{"formula": "Rb4HgSe3", "sg": "Cc", "xc": "r²SCAN+rVV10", "calculated density [g cm⁻³]": 4.39, "formation energy with respect to competing phases [meV atom⁻¹]": 42, "cohesive energy [eV atom⁻¹]": 2.60}
{"formula": "V2SiC", "sg": "P63/mmc", "xc": "r2SCAN", "calculated density [g cm⁻³]": 5.27, "formation energy with respect to competing phases [meV atom⁻¹]": 41, "cohesive energy [eV atom⁻¹]": 5.99, "Fermi-level density of states [per eV per atom]": 0.48}